Computed values

high quartz (silica); DFT (PBEsol); energy relative to the Ama2 phase 8.31 meV atom⁻¹